Ag6AlBi (Pmm2)
functional: DFT-PBEsol
density of states N(E) averaged over approximately E_F ± 0.4 eV: 0.279 states/eV per atom

Ce2NAs, (11-20) film, about 8 Å thick (on the ordered crystal's own axes)
functional: DFT-PBEsol
length of lattice vector a: 6.519 angstrom
length of lattice vector b: 6.807 angstrom
average nearest-neighbour interatomic distance: 2.448 angstrom
thickness between the outermost atoms: 6.216 angstrom

ordered Al0.5Ga0.5N (P-4m2), (100)-oriented surface, 7.9 Å film
functional: PBE+D3(BJ)
calculated minimum direct band gap: 2.218 eV

In3As2Sb (P3m1), (11-20) surface, 6.6 Å film
functional: DFT-PBE
E_vac − E_VBM: 4.68 eV

LuGe2NbO8 (I-4m2)
functional: DFT (r2SCAN)
C44: 84.59 GPa
maximum zone-centre vibrational frequency of the computational cell: 908.1 1/cm
ν_H: 0.312
polycrystalline longitudinal sound velocity: 7.117 km s⁻¹
transverse wave speed c_T in a polycrystalline solid: 3.723 km s⁻¹
Debye temperature from elastic wave velocities: 546.4 K

hcp Tl
functional: WC
calculated energy band gap: 0.00 eV
observed: band gap = 0 eV (a metal, no gap)

arsenopyrite (FeAsS), (001)-oriented surface, 5.3 Å film
functional: PET-OMat-S (machine-learned potential)
surface energy: 0.87 J/m2

fcc Ru, substitutional Pt (PtRu), 1 in 27
functional: DFT-PBE
length of lattice vector a: 3.815 angstrom
avg. dopant–NN distance (12 neighbors): 2.728 angstrom
volume change per atom: 0.418 %

monoclinic HfO2, (010)-oriented surface, 10.3 Å film
functional: vdW-DF-cx
electron affinity: 2.20 eV
observed: HfO2 (phase not stated): electron affinity = 2.7 eV

Bi2Te3-type In2Te3, free-standing 2D crystal, 3 layers
functional: PBE+D3(BJ)
work function Φ: 5.22 eV

ZnMg2O3 (Immm), (001)-oriented surface, 4.5 Å film
functional: PBE+D3(BJ)
E_vac − E_VBM: 3.91 eV

ordered InP0.5As0.5 (R3m), (11-20)-oriented surface, 8.6 Å film
functional: DFT-PBE
average nearest-neighbour interatomic distance: 2.584 angstrom
film thickness measured between the outermost atomic centers: 7.169 angstrom
shortest interatomic distance d_min: 2.550 angstrom